First-principles data

According to r2SCAN+rVV10//rev-vdW-DF2, an adlayer of iPr-dad on Ni-terminated δ-Ni2Si(100) (axes b < a < c) (1.57 nm² cell, iPr-dad: 1,4-diisopropyl-1,4-diazabutadiene) (remark: not checked against measurements; the surface itself rearranges) has an E_ads per adsorbate at 1.9 nm⁻² (average, negative = bound) of -2.40 eV. According to HSE06-D3(BJ)//r2SCAN+rVV10, the reaction Hf-O-H* + ZrCl4 → Hf-O-ZrCl3* + HCl (next cycle's ligand exchange; following O-H* + HfCl4 → O-HfCl3* + HCl and then O-HfCl3* + H2O → O-HfCl2(OH)* + HCl and then O-HfCl2(OH)* + H2O → O-HfCl(OH)2* + HCl and then O-HfCl(OH)2* + H2O → O-Hf(OH)3* + HCl; the grafted Hf is bonded to one O and one OH of the surface) on α-cristobalite SiO2(101) with 4.9 single silanols per nm² (1.63 nm² cell) (remark: r2SCAN+rVV10 missed its lab check on barriers; a lower path may exist) has an E_TS relative to separated reactants of -0.79 eV and an E_a,rev (from adsorbed products) of 0.03 eV. At the vdW-DF2 level, atomic F adsorbed on bare cubic TaN(100), distorted (coverage of 0.65 × 10¹⁴ cm⁻²) (remark: distant slab atoms move, so it may depend on the cell's size; the thin slab distorts; the surface is metastable, as it has a lower form) shows a closest bonding distance of adsorbate F to surface Ta of 1.95 angstrom. At the PBEsol (partly with r2SCAN force constants) + T-matrix and Boltzmann transport level, the Ni_{i} defect in c-boron nitride (1 × 10^20 defects per cm^3, each with charge +2 and 2 unpaired electrons, no phonon scattering by free carriers) (remark: the same calculation in r2SCAN missed its lab check on dopants that give free carriers; the defect's scattering is probably a little low; leaves out scattering by the defect's spin or reorientation; rough, as a distortion around the defect is nearly unstable) shows a phonon thermal conductivity degradation (T = 300 K) of 71 % and a defect-induced thermal resistivity at room temperature of 2.8 m K/kW. According to HSE06 on r2SCAN geometries, a Zn atom (bonded to 4 O; to 5 O without the defect; 2.44 Å from the defect) at an O vacancy holding one H (charge +1; as H on metal; the missing O was bonded to 1 In, 1 Ga and 2 Zn; nearest metals Ga at 1.9 Å, Zn at 2.3 Å, Zn at 2.4 Å, In at 2.5 Å and Zn at 3.2 Å) in amorphous-phase InGaZnO4 (remark: such values missed their lab check; a learned potential made the glass) has an electric quadrupole interaction constant C_Q(⁶⁷Zn) of -32.2 MHz. At the optB88-vdW//rev-vdW-DF2 level, I/Al3Ta(110) adlayer system with atomic I on the Al termination (slab area 1.4 × 10⁻¹⁴ cm² per cell) (remark: not checked against measurements; at best metastable in rev-vdW-DF2; may be far too high, as forms that rebuild the surface were set aside) shows an integral formation energy per adsorbate at 7.9 nm⁻², referred to gaseous I2 of -1.20 eV. According to transition-state theory on rev-vdW-DF2//r2SCAN+rVV10, the reaction Ru(EtCp)2 → C14H17Ru* + H* (by C-H scission; Ru(EtCp)2 = bis(ethylcyclopentadienyl)ruthenium) at a full inhibitor layer of (dimethylamino)trimethylsilane (bound by SiMe3(NMe2) → SiC5H14N* + ½ H2; 2.0 per nm²), less one molecule per cell, on Mo(110) (clean surface) (A = 1.54 nm², P = 10 Pa) (remark: not checked against measurements; an unconfirmed saddle; assumes that the H is carried off; with estimated vibrations) has a log10 of the net rate per site in s⁻¹ at 150 °C, ignoring competing reactions of 4.2, a log10 of the net rate per site in s⁻¹ at 250 °C, ignoring competing reactions of 4.1 and a log10 of the net rate per site in s⁻¹ at 350 °C, ignoring competing reactions of 4.1. At the B2GP-PLYP-D3(BJ)//ωB97X-D3(BJ) level, the gas-phase DEA pathway from NHBr to H plus a NBr⁻ ion consisting of weakly bound subunits (remark: not checked against measurements) shows a thermochemical threshold at 0 K of 2.06 eV. According to RPBE on rescaled rev-vdW-DF2 geometries, one phosphorus atom incorporated on the aluminum sublattice of RuAl at 2.1 Å below the Al/Ru-terminated (110) face (remark: the same calculation in rev-vdW-DF2 missed its lab check on pure metals) has a substitutional impurity formation energy (μ_P set by gaseous PH3 minus 3/2 H2, μ_Al by bulk solid Al) of 0.05 eV and an impurity segregation energy, E(this site) − E(same site type 4.2 Å deep) of -0.01 eV. At the transition-state theory with Eckart tunneling on r2SCAN-D4//ωB97X-D3(BJ) level, the gas-phase reaction SiCl(CH3)3 + cyclo[OSiH2OSiH2OSiH2OSiH2] → Si(CH3)3(OSiH2OSiH2OSiH2OSiH2Cl) (second reactant: a molecular model of a siloxane ring of four Si; surface modeled: silica) (remark: not checked against measurements) shows a log10(k_∞/cm³ molecule⁻¹ s⁻¹) at 100 °C of -36.6, a log10(k_∞/cm³ molecule⁻¹ s⁻¹) at 200 °C of -32.3, a log10(k_∞/cm³ molecule⁻¹ s⁻¹) at 300 °C of -29.4 and a log10(k_∞/cm³ molecule⁻¹ s⁻¹) at 400 °C of -27.3. According to r2SCAN + SOC, Cu2La in P6/mmm, No. 191 (remark: not checked against measurements) has an electron-phonon interaction constant lambda of 0.460, a transport e-ph coupling strength in the a direction, λ_tr,a of 0.449, a transport electron-phonon coupling constant λ_tr along c of 0.463 and a logarithmic average phonon frequency ω_log of 9.13 meV. At the r2SCAN+rVV10 with PBEsol's Born charges and ε∞ level, Ruddlesden-Popper Sr2TiO4 with 1 Ca for Sr in 4 formula units (stress-free, space group Cm, the ideal Ruddlesden-Popper cell's axes a ≤ b, single domain at 0 K and fixed strain) (remark: this method missed its lab check; the cell is polar, so this may be a frozen ferroelectric's response) shows an ε_r along a between E = −1 and +1 MV/cm of 75.2, an induced dipole moment per unit volume along a at 1 MV/cm of 6.57 μC cm⁻² and a volumetric energy density on charging to 1 MV cm⁻¹ along a of 3.36 J/cm³. According to ωB97M-V//ωB97X-D3(BJ), bond scission in a free SiCl2(OH) molecule to form SiCl2 and OH (remark: not checked against measurements) has a ΔE_diss(0 K) of 3.39 eV. At the r²SCAN level, a Zn atom (bonded to 4 O; 3.59 Å from the defect) at an O vacancy (charge 0; the missing O was bonded to 2 In, 1 Ga and 1 Zn; nearest metals In at 1.6 Å, In at 2.0 Å, Zn at 2.5 Å, Ga at 2.8 Å and Zn at 3.6 Å) in amorphous In-Ga-Zn-O (In:Ga:Zn = 5:1:3) (remark: such values missed their lab check; a learned potential made the glass) shows an electric quadrupole interaction constant C_Q(⁶⁷Zn) of 13.9 MHz and a quadrupole asymmetry parameter η of 0.74. At the harmonic transition-state theory on rev-vdW-DF2 level, the reaction Zr(CH3NCH2)* → Zr* + CH3NCH2* on Si-terminated ZrSi2(021) (axes c < a < b) (remark: this method missed its lab check on barriers) shows a log10 of the forward rate constant in s⁻¹ at 200 °C of 0.6, a log10 of the forward rate constant in s⁻¹ at 300 °C of 2.6, a log10 of the forward rate constant in s⁻¹ at 400 °C of 4.1 and a log10 of the reverse rate coefficient in s⁻¹ per surface site at 300 °C, for unit coverages of the reacting species of 5.1. At the GGA-PBEsol level, wz-AlN with La on 8.33% of all cation sites, ordered into alternate cation layers along c (stress-free conditions, Al44La4N48 computational cell, concerted polarization reversal of the whole cell via the layered hexagonal geometry) (remark: the same calculation in r2SCAN+rVV10 missed its lab check; real films switch at far lower fields) shows a homogeneous-switching coercive field from the path's steepest slope, forward of 38.0 MV/cm and an intrinsic coercive field from max. dE/dP along the path, backward switching of 38.7 MV/cm.